Calculated properties

## bare CoSi2(111), ending in a Si-Co-Si trilayer, surface Co atom (bonded to 7 Si, and to Si of the adsorbate; 0.5 Å below the adsorbate-free surface's top heavy atom) beside reacted SiH3(NEt2) (split into C4H12NSi (on Co and Si) and H (on Co and Si)), coverage 0.91 per nm²
RPBE ΔSCF on r2SCAN+rVV10 geometries results
remark: its lab check passed, but had no case like this; other products may be lower
core-level Co 2p3/2 binding-energy shift (relative to the substrate's own line): 0.20 eV

## Co(0001) (clean surface), surface Co atom (bonded to 9 Co, and to As of the adsorbate; level with the adsorbate-free surface's top heavy atom; one of 2 alike) beside reacted AsH3 (split into As (on Co) and 3 × H (on Co)), areal coverage of 1.19 per square nanometer
PBEsol ΔSCF on r2SCAN+rVV10 geometries results
remark: its lab check passed, but had no case like this; other products may be lower; about the mean of a spin-split line
core-level Co 2p3/2 binding-energy shift (relative to the substrate's own line): -0.09 eV